Simulation summary

| compound | space group | theory | result |
|---|---|---|---|
| CoMnP2 | Pmc21 | r²SCAN | elastic constant (C11) 254 GPa; elastic constant (C12) 92.9 GPa; elastic constant (C13) 83.0 GPa; elastic constant (C22) 329 GPa; elastic constant (C23) 99.4 GPa; elastic constant (C33) 356 GPa |
| Sr7Nb6O21 | R-3 | r²SCAN | states at the Fermi level 0.12 per eV per atom |
| PPd5V | P4/mmm | r²SCAN | absorption of a small sphere in water (400 to 700 nm) 12 μm²/μm³; absorption of a small sphere in water (700 to 1350 nm) 3.5 μm²/μm³ |
| CrCu6O8 | Pm-3 | r2SCAN+U | shear modulus 43.5 GPa; Young's modulus 120 GPa; Poisson ratio 0.38; density 5.95 g/cm³; hydrostatic bulk modulus 170 GPa; universal anisotropy index 6.8 |
| FrH4K3 | I4/mmm | r2SCAN+rVV10 | electron mass (in the ab plane) 0.54 m_e; electron mass (along c) 0.52 m_e |
| Hf3Ni8Cu | R3m | r²SCAN | mean Bader basin volume (Hf) 13.2 Å³; mean Bader basin volume (Ni) 12.7 Å³; mean Bader basin volume (Cu) 13.3 Å³ |
| type-IV clathrate elemental silicon | - | r²SCAN | nearest neighbours (Si–Si) 2.32 Å |
| C3Ca3Se | Cmmm | HSE | theoretical least direct gap 1.10 eV; theoretical band gap with spin-orbit coupling 1.01 eV |
| C4H5O3F3 | P-1 | r2SCAN+rVV10 | electron density of states mass 13 m_e; effective density of conduction states at 300 K 1.1e+21 per cm³; distance to the next conduction band 0.15 eV; hole mass 4.8 m_e; hole density of states mass 5.3 m_e; effective density of valence states at 300 K 3.1e+20 per cm³ |
| Cr3Ni12Cu | P4/mmm | r²SCAN | formation energy 0.0 eV/atom |
| ScZr2AlC | P4/mmm | r²SCAN | interband ε2 (3 eV) 19; interband ε2 (5 eV) 7.2 |
| AlCo3 | Pm-3m | r²SCAN | permittivity at 633 nm (ε1) -7.0; permittivity at 633 nm (ε2) 16 |
| NbNi3Pd2 | Cmmm | r²SCAN | reflectance (450 nm) 64 %; reflectance (550 nm) 65 %; reflectance (633 nm) 63 %; reflectance (650 nm) 63 % |
| CGaMoV | P-6m2 | r²SCAN | formation energy -0.4 eV/atom |
| CrCs2I6Na | P-3m1 | r2SCAN+U+rVV10 | net magnetic moment 0.0 μB/atom |
| MnMo6Te6 | C2/m | HSE | theoretical band gap 0.0 eV |